Computed values

At the transition-state theory with Eckart tunneling on PBE0-D3(BJ)//ωB97X-D3(BJ) level, the gas-phase silylation MgCp2 + SiH4 → Mg(SiH3)Cp + CpH (remark: not checked against measurements) shows a log10 rate constant (cm3 molecule-1 s-1, 100 °C, high-P limit) of -30.1, a log10 rate constant (cm3 molecule-1 s-1, 200 °C, high-P limit) of -26.3, a log10 rate constant (cm3 molecule-1 s-1, 300 °C, high-P limit) of -23.8 and a log10 rate constant (cm3 molecule-1 s-1, 400 °C, high-P limit) of -21.9. According to transition-state theory with Eckart tunneling on CCSD(T)//ωB97X-D3(BJ), GaFI2 + HI → GaI3 + HF (gas-phase protonolysis) (remark: the same calculation in ωB97M-V missed its lab check on rates; overstated, as the saddle lies below the reactants; its basis overbinds saddles with such heavy atoms, so the barrier is probably too low) has a log10 rate constant (cm3 molecule-1 s-1, 100 °C, high-P limit) of -12.7, a log10 rate constant (cm3 molecule-1 s-1, 200 °C, high-P limit) of -12.9, a log10 rate constant (cm3 molecule-1 s-1, 300 °C, high-P limit) of -13.0 and a log10 rate constant (cm3 molecule-1 s-1, 400 °C, high-P limit) of -13.0. At the transition-state theory with Eckart tunneling on r2SCAN-D4//ωB97X-D3(BJ) level, the gas-phase oxidative addition Rh(hfac)(CO)2 + HCl → RhH(hfac)Cl(CO)2 (hfac: hexafluoroacetylacetonate) (remark: the same calculation in ωB97M-V missed its lab check on rates; may be far slower at low pressure) shows a log10 rate constant (cm3 molecule-1 s-1, 100 °C, high-P limit) of -22.5, a log10 rate constant (cm3 molecule-1 s-1, 200 °C, high-P limit) of -20.5, a log10 rate constant (cm3 molecule-1 s-1, 300 °C, high-P limit) of -19.2 and a log10 rate constant (cm3 molecule-1 s-1, 400 °C, high-P limit) of -18.2. At the transition-state theory with Eckart tunneling on ωB97M-V//ωB97X-D3(BJ) level, the gas-phase reaction Ru(dmpd)2 + SiH(NH2)3 → RuH(dmpd) + Si(NH2)3(CH(C(CH2)(CH3))2) (second reactant: a molecular model of a hydride on nitride; surface modeled: silicon nitride; dmpd: 2,4-dimethylpentadienyl) (remark: not checked against measurements; another of the model's groups binds in the highest saddle, which may lie too low) shows a log10 rate constant (cm3 molecule-1 s-1, 100 °C, high-P limit) of -39.7, a log10 rate constant (cm3 molecule-1 s-1, 200 °C, high-P limit) of -33.3, a log10 rate constant (cm3 molecule-1 s-1, 300 °C, high-P limit) of -30.1 and a log10 rate constant (cm3 molecule-1 s-1, 400 °C, high-P limit) of -28.0. According to transition-state theory with Eckart tunneling on PW6B95-D3(BJ)//ωB97X-D3(BJ), gas-phase ligand exchange between CuCl and GeH4 to form CuH and GeH3Cl (remark: not checked against measurements) has a log10 rate constant (cm3 molecule-1 s-1, 100 °C, high-P limit) of -16.6, a log10 rate constant (cm3 molecule-1 s-1, 200 °C, high-P limit) of -15.0, a log10 rate constant (cm3 molecule-1 s-1, 300 °C, high-P limit) of -14.2 and a log10 rate constant (cm3 molecule-1 s-1, 400 °C, high-P limit) of -13.7. According to transition-state theory with Eckart tunneling on PW6B95-D3(BJ)//ωB97X-D3(BJ), MoO(OH)Cl3 + H2O → MoO(OH)2Cl2 + HCl (gas-phase protonolysis) (remark: the same calculation in ωB97M-V missed its lab check on rates) has a log10 rate constant (cm3 molecule-1 s-1, 100 °C, high-P limit) of -15.3, a log10 rate constant (cm3 molecule-1 s-1, 200 °C, high-P limit) of -15.1, a log10 rate constant (cm3 molecule-1 s-1, 300 °C, high-P limit) of -14.9 and a log10 rate constant (cm3 molecule-1 s-1, 400 °C, high-P limit) of -14.7. At the transition-state theory with Eckart tunneling on r2SCAN-D4//ωB97X-D3(BJ) level, the gas-phase protolysis Al(CH3)2Cl + PH3 → Al(CH3)2(PH2) + HCl (remark: the same calculation in ωB97M-V missed its lab check on rates) shows a log10 rate constant (cm3 molecule-1 s-1, 100 °C, high-P limit) of -26.8, a log10 rate constant (cm3 molecule-1 s-1, 200 °C, high-P limit) of -23.8, a log10 rate constant (cm3 molecule-1 s-1, 300 °C, high-P limit) of -21.9 and a log10 rate constant (cm3 molecule-1 s-1, 400 °C, high-P limit) of -20.5. At the transition-state theory with Eckart tunneling on PW6B95-D3(BJ)//ωB97X-D3(BJ) level, the gas-phase protolysis Ru(CH3)Cp(CO)2 + CH3CH2OH → Ru(CH3CH2O)Cp(CO)2 + CH4 (remark: the same calculation in ωB97M-V missed its lab check on rates; another path may be far faster) shows a log10 rate constant (cm3 molecule-1 s-1, 100 °C, high-P limit) of -43.2, a log10 rate constant (cm3 molecule-1 s-1, 200 °C, high-P limit) of -37.2, a log10 rate constant (cm3 molecule-1 s-1, 300 °C, high-P limit) of -33.3 and a log10 rate constant (cm3 molecule-1 s-1, 400 °C, high-P limit) of -30.5. According to transition-state theory with Eckart tunneling on PBE0-D3(BJ)//ωB97X-D3(BJ), the gas-phase oxidative addition Pt(CH3)2(cod) + PH3 → PtH(CH3)2(PH2)(cod) (cod: 1,5-cyclooctadiene) (remark: the same calculation in ωB97M-V missed its lab check on rates; may be far slower at low pressure) has a log10 rate constant (cm3 molecule-1 s-1, 100 °C, high-P limit) of -25.8, a log10 rate constant (cm3 molecule-1 s-1, 200 °C, high-P limit) of -23.4, a log10 rate constant (cm3 molecule-1 s-1, 300 °C, high-P limit) of -21.8 and a log10 rate constant (cm3 molecule-1 s-1, 400 °C, high-P limit) of -20.6. According to transition-state theory with Eckart tunneling on PW6B95-D3(BJ)//ωB97X-D3(BJ), Ta(CH3O)3F2 + CH3OH → Ta(CH3O)4F + HF (gas-phase protonolysis) (remark: the same calculation in ωB97M-V missed its lab check on rates; a lower saddle may exist) has a log10 rate constant (cm3 molecule-1 s-1, 100 °C, high-P limit) of -16.6, a log10 rate constant (cm3 molecule-1 s-1, 200 °C, high-P limit) of -16.3, a log10 rate constant (cm3 molecule-1 s-1, 300 °C, high-P limit) of -16.0 and a log10 rate constant (cm3 molecule-1 s-1, 400 °C, high-P limit) of -15.8. According to transition-state theory with Eckart tunneling on r2SCAN-D4//ωB97X-D3(BJ), SiH2ClNH2 + NH3 → SiH2(NH2)2 + HCl (gas-phase protonolysis) (remark: the same calculation in ωB97M-V missed its lab check on rates) has a log10 rate constant (cm3 molecule-1 s-1, 100 °C, high-P limit) of -18.3, a log10 rate constant (cm3 molecule-1 s-1, 200 °C, high-P limit) of -17.3, a log10 rate constant (cm3 molecule-1 s-1, 300 °C, high-P limit) of -16.6 and a log10 rate constant (cm3 molecule-1 s-1, 400 °C, high-P limit) of -16.1. According to transition-state theory with Eckart tunneling on ωB97M-V//ωB97X-D3(BJ), the gas-phase reaction of copper N,N'-dimethylacetamidinate, Cu(Me-amd), with atomic oxygen to form Cu(CH3NC(CH2)NCH3) and OH (Me-amd: N,N'-dimethylacetamidinate) (remark: not checked against measurements; in ωB97M-V at 300 °C it's limited by collisions, so only an upper bound; overstated, as the saddle lies below the reactants; the pair may be trapped as a complex) has a log10 rate constant (cm3 molecule-1 s-1, 100 °C, high-P limit) of -9.2, a log10 rate constant (cm3 molecule-1 s-1, 200 °C, high-P limit) of -9.2, a log10 rate constant (cm3 molecule-1 s-1, 300 °C, high-P limit) of -9.1 and a log10 rate constant (cm3 molecule-1 s-1, 400 °C, high-P limit) of -9.1. At the transition-state theory with Eckart tunneling on PBE0-D3(BJ)//ωB97X-D3(BJ) level, the gas-phase abstraction Ti(N(CH3)2)2Cl2 + NH2 → Ti(CH3NCH2)(N(CH3)2)Cl2 + NH3 (remark: not checked against measurements) shows a log10 rate constant (cm3 molecule-1 s-1, 100 °C, high-P limit) of -14.0, a log10 rate constant (cm3 molecule-1 s-1, 200 °C, high-P limit) of -14.0, a log10 rate constant (cm3 molecule-1 s-1, 300 °C, high-P limit) of -14.0 and a log10 rate constant (cm3 molecule-1 s-1, 400 °C, high-P limit) of -14.0. At the transition-state theory with Eckart tunneling on CCSD(T)//ωB97X-D3(BJ) level, gas-phase ligand exchange between WOF4 and SiH2I2 to form WOF3I and SiH2FI (remark: not checked against measurements; its basis overbinds saddles with such heavy atoms, so the barrier is probably too low) shows a log10 rate constant (cm3 molecule-1 s-1, 100 °C, high-P limit) of -22.0, a log10 rate constant (cm3 molecule-1 s-1, 200 °C, high-P limit) of -20.5, a log10 rate constant (cm3 molecule-1 s-1, 300 °C, high-P limit) of -19.5 and a log10 rate constant (cm3 molecule-1 s-1, 400 °C, high-P limit) of -18.8. At the transition-state theory with Eckart tunneling on PW6B95-D3(BJ)//ωB97X-D3(BJ) level, the gas-phase ligand exchange MoH2(EtCp)2 + Al(CH3)3 → MoH(EtCp)2(CH3) + AlH(CH3)2 (remark: not checked against measurements) shows a log10 rate constant (cm3 molecule-1 s-1, 100 °C, high-P limit) of -34.2, a log10 rate constant (cm3 molecule-1 s-1, 200 °C, high-P limit) of -30.4, a log10 rate constant (cm3 molecule-1 s-1, 300 °C, high-P limit) of -27.8 and a log10 rate constant (cm3 molecule-1 s-1, 400 °C, high-P limit) of -25.9. At the transition-state theory with Eckart tunneling on ωB97M-V//ωB97X-D3(BJ) level, the gas-phase abstraction dicarbonyl(ethylcyclopentadienyl)rhodium + CH3 → Rh(cyclo[C(CH2CH2)CHCHCHCH])(CO)2 + CH4 (remark: not checked against measurements) shows a log10 rate constant (cm3 molecule-1 s-1, 100 °C, high-P limit) of -20.3, a log10 rate constant (cm3 molecule-1 s-1, 200 °C, high-P limit) of -19.1, a log10 rate constant (cm3 molecule-1 s-1, 300 °C, high-P limit) of -18.2 and a log10 rate constant (cm3 molecule-1 s-1, 400 °C, high-P limit) of -17.5. According to transition-state theory with Eckart tunneling on PBE0-D3(BJ)//ωB97X-D3(BJ), the gas-phase protolysis InCp + HBr → InBr + CpH (remark: the same calculation in ωB97M-V missed its lab check on rates) has a log10 rate constant (cm3 molecule-1 s-1, 100 °C, high-P limit) of -14.8, a log10 rate constant (cm3 molecule-1 s-1, 200 °C, high-P limit) of -14.4, a log10 rate constant (cm3 molecule-1 s-1, 300 °C, high-P limit) of -14.1 and a log10 rate constant (cm3 molecule-1 s-1, 400 °C, high-P limit) of -13.9. At the transition-state theory with Eckart tunneling on PBE0-D3(BJ)//ωB97X-D3(BJ) level, the homogeneous gas-phase silylation step HfF4 + SiHCl3 → Hf(SiCl3)F3 + HF (remark: not checked against measurements) shows a log10 rate constant (cm3 molecule-1 s-1, 100 °C, high-P limit) of -40.3, a log10 rate constant (cm3 molecule-1 s-1, 200 °C, high-P limit) of -34.7, a log10 rate constant (cm3 molecule-1 s-1, 300 °C, high-P limit) of -31.1 and a log10 rate constant (cm3 molecule-1 s-1, 400 °C, high-P limit) of -28.6. According to transition-state theory with Eckart tunneling on r2SCAN-D4//ωB97X-D3(BJ), the abstraction reaction MoO2Cl2 + GeH3 → MoO2Cl + GeH3Cl in the gas phase (remark: not checked against measurements; part of the path wasn't followed, so the barrier may be higher; overstated, as the saddle lies below the reactants) has a log10 rate constant (cm3 molecule-1 s-1, 100 °C, high-P limit) of -13.4, a log10 rate constant (cm3 molecule-1 s-1, 200 °C, high-P limit) of -13.4, a log10 rate constant (cm3 molecule-1 s-1, 300 °C, high-P limit) of -13.5 and a log10 rate constant (cm3 molecule-1 s-1, 400 °C, high-P limit) of -13.5. According to transition-state theory with Eckart tunneling on PW6B95-D3(BJ)//ωB97X-D3(BJ), Pt(CH3)2(cod)(g) + BCl3(g) → Pt(CH3)(cod)Cl(g) + BCl2CH3(g) (cod: 1,5-cyclooctadiene) (remark: not checked against measurements; a far lower saddle may exist) has a log10 rate constant (cm3 molecule-1 s-1, 100 °C, high-P limit) of -18.4, a log10 rate constant (cm3 molecule-1 s-1, 200 °C, high-P limit) of -17.9, a log10 rate constant (cm3 molecule-1 s-1, 300 °C, high-P limit) of -17.6 and a log10 rate constant (cm3 molecule-1 s-1, 400 °C, high-P limit) of -17.3. At the transition-state theory with Eckart tunneling on PW6B95-D3(BJ)//ωB97X-D3(BJ) level, Ta(OH)2Br3 + H2O → Ta(OH)3Br2 + HBr (gas-phase protonolysis) (remark: the same calculation in ωB97M-V missed its lab check on rates; a lower saddle may exist) shows a log10 rate constant (cm3 molecule-1 s-1, 100 °C, high-P limit) of -14.7, a log10 rate constant (cm3 molecule-1 s-1, 200 °C, high-P limit) of -14.6, a log10 rate constant (cm3 molecule-1 s-1, 300 °C, high-P limit) of -14.5 and a log10 rate constant (cm3 molecule-1 s-1, 400 °C, high-P limit) of -14.5. At the transition-state theory with Eckart tunneling on ωB97M-V//ωB97X-D3(BJ) level, the gas-phase silylation Rh(hfac)(CO)2 + SiH2Cl2 → Rh(SiHCl2)(CO)2 + Hhfac (Hhfac: hexafluoroacetylacetone (enol), hfac: hexafluoroacetylacetonate) (remark: not checked against measurements) shows a log10 rate constant (cm3 molecule-1 s-1, 100 °C, high-P limit) of -27.6, a log10 rate constant (cm3 molecule-1 s-1, 200 °C, high-P limit) of -24.9, a log10 rate constant (cm3 molecule-1 s-1, 300 °C, high-P limit) of -23.1 and a log10 rate constant (cm3 molecule-1 s-1, 400 °C, high-P limit) of -21.8. According to transition-state theory with Eckart tunneling on PBE0-D3(BJ)//ωB97X-D3(BJ), InH2(CH3) + H2 → InH3 + CH4 (gas-phase protonolysis) (remark: the same calculation in ωB97M-V missed its lab check on rates) has a log10 rate constant (cm3 molecule-1 s-1, 100 °C, high-P limit) of -29.6, a log10 rate constant (cm3 molecule-1 s-1, 200 °C, high-P limit) of -26.2, a log10 rate constant (cm3 molecule-1 s-1, 300 °C, high-P limit) of -23.8 and a log10 rate constant (cm3 molecule-1 s-1, 400 °C, high-P limit) of -22.1. According to transition-state theory with Eckart tunneling on PW6B95-D3(BJ)//ωB97X-D3(BJ), the protolytic cleavage of a ligand from RuF5 by CH3CH(CH3)OH yielding Ru(CH3CH(CH3)O)F4 and HF in the gas phase (remark: the same calculation in ωB97M-V missed its lab check on rates; in ωB97M-V at 300 °C it's limited by collisions, so only an upper bound; overstated, as the saddle lies below the reactants) has a log10 rate constant (cm3 molecule-1 s-1, 100 °C, high-P limit) of -9.5, a log10 rate constant (cm3 molecule-1 s-1, 200 °C, high-P limit) of -9.4, a log10 rate constant (cm3 molecule-1 s-1, 300 °C, high-P limit) of -9.4 and a log10 rate constant (cm3 molecule-1 s-1, 400 °C, high-P limit) of -9.4.